Simulation summary

Task: estimate the RPBE on r2SCAN geometries result for Fe_N in N1 Nb1 (space group P-6m2, hexagonal) (remark: not checked against measurements).
Answer: E_sol(Fe) vs. bulk Fe and N2 7.57 eV

Task: estimate the PBEsol on rescaled r2SCAN geometries result for Br bound to the Ti vacancy in Al1 Ti1 (space group P4/mmm, tetragonal) (Br with 4 Ti and 8 Al neighbors, incl. Ti vacancy formation, μ_Br from HBr with H2 as product, μ_Ti from pure Ti) (remark: not checked against measurements; run without spin, though r2SCAN would give the crystal moments).
Answer: solution energy E_sol excluding zero-point energy 2.20 eV and zero-point-corrected dissolution energy (zero-point term from r²SCAN) 2.19 eV

Q: What does r2SCAN+rVV10 on r2SCAN geometries give for an extra Ni atom in amorphous TiSi2O6 (charge +3, Fermi level at mid-gap, mean over cells' lowest sites) (remark: not checked against measurements; a learned potential made the glass; the glass settled further in some cells; charge or spin leaves the guest in some cells; an electronic state is unsure)?
A: The solution energy referenced to bulk Ni is 2.76 eV and the solution energy relative to a free nickel atom is -2.09 eV.

Q: What does PBEsol on rescaled r2SCAN geometries give for Cl trapped at a vacancy of W in WN (space group Pm-3m) (Cl next to 3 W and 7 N, host N displaced off the lattice sites, including the vacancy's formation, Cl taken from HCl with release of H2, removed W referred to the pure element) (remark: not checked against measurements)?
A: The solution energy E_sol excluding zero-point energy is 4.37 eV and the zero-point-corrected dissolution energy (zero-point term from r²SCAN) is 4.38 eV.

Task: estimate the RPBE on r2SCAN geometries result for In_O in Ir1 O2 (space group P42/mnm, tetragonal) (rich limits from the elemental reference phases or the onset of spontaneous vacancy formation, neglecting secondary compound phases) (remark: not checked against measurements).
Answer: dissolution energy of In from bulk In (Ir-rich) 4.61 eV and dissolution energy of In from bulk In (O-rich) 5.52 eV

Task: estimate the optB86b-vdW on r2SCAN geometries result for Na_i in C1 Mo1 (space group P-6m2, hexagonal) (remark: not checked against measurements).
Answer: solution energy of Na relative to bulk Na 10.37 eV

Task: estimate the r2SCAN+rVV10 on r2SCAN geometries result for interstitial Co in amorphous GeSe (defect charge +3, E_F at mid-gap, mean over cells (lowest-energy site in each)) (remark: not checked against measurements; a learned potential made the glass).
Answer: solution energy referenced to bulk Co 0.66 eV and solution energy relative to a free cobalt atom -4.23 eV

Q: What does r2SCAN give for Os_Ti in B2 Ti1 (space group P6/mmm, hexagonal) (remark: not checked against measurements; may not be converged with the cell's size)?
A: The defect formation energy of dissolved Os, chemical potentials fixed by bulk Os and bulk Ti is 4.65 eV.

Task: estimate the RPBE on rescaled r2SCAN geometries result for I trapped at a vacancy of Al in Ni2Al3 (space group P-3m1) (the lowest of the inequivalent Al sites, I next to 5 Ni and 6 Al, including the vacancy's formation, I taken from HI with release of H2, removed Al referred to the pure element) (remark: not checked against measurements).
Answer: solution energy E_sol excluding zero-point energy 3.48 eV and zero-point-corrected dissolution energy (zero-point term from r²SCAN) 3.50 eV

Q: What does rev-vdW-DF2 on r2SCAN+rVV10 geometries give for one H2O molecule in glassy TiSi2O6 (lowest-energy site in one cell, centered 2.32 Å from the nearest atom of the pristine glass, shortest contact H–O 1.58 Å) (remark: not checked against measurements; a learned potential made the glass)?
A: The E(host + dissolved gas) − E(host) − E(free gas) is -0.92 eV.

Task: estimate the PBEsol on rescaled r2SCAN geometries result for Cl_i in Ir1 Si1 (space group Pnma, orthorhombic) (lowest-energy site, Cl referenced to gas-phase Cl2) (remark: not checked against measurements; the small cell strains the interstitial, raising its energy).
Answer: solution energy E_sol excluding zero-point energy 4.58 eV and zero-point-corrected dissolution energy (zero-point term from r²SCAN) 4.62 eV

Task: estimate the r2SCAN result for Rh on N's site in TiN (space group Fm-3m) (rich limits set by the pure elements or spontaneous vacancies, ignoring other compounds) (remark: not checked against measurements).
Answer: dissolution energy of Rh from bulk Rh (Ti-rich) 3.98 eV and dissolution energy of Rh from bulk Rh (N-rich) 6.19 eV

Q: What does PBEsol on r2SCAN geometries give for an extra silver atom in porous organosilicate glass (SiCOH) with a 2:3 methyl-to-Si ratio (defect charge +1, E_F at mid-gap, mean over cells (lowest-energy site in each)) (remark: not checked against measurements; the glass is a bond-switching model)?
A: The solution energy referenced to bulk Ag is 2.36 eV and the solution energy relative to a free silver atom is -0.73 eV.

Q: What does DD-PBE0 on r2SCAN geometries give for interstitial Ni in amorphous WO3 (defect charge +2, E_F at mid-gap, mean over cells (lowest-energy site in each)) (remark: not checked against measurements; a learned potential made the glass; the glass settled further in some cells)?
A: The solution energy relative to a free nickel atom is -7.50 eV.

Task: estimate the optB86b-vdW on r2SCAN geometries result for Ga_Ta in Ta (space group Im-3m, cubic) (remark: not checked against measurements).
Answer: solution energy of Ga relative to bulk Ga -0.13 eV

Task: estimate the r2SCAN result for Bi_Ta in Al1 C1 Ta2 (space group P63/mmc, hexagonal) (remark: not checked against measurements).
Answer: defect formation energy of dissolved Bi, chemical potentials fixed by bulk Bi and bulk Ta 5.24 eV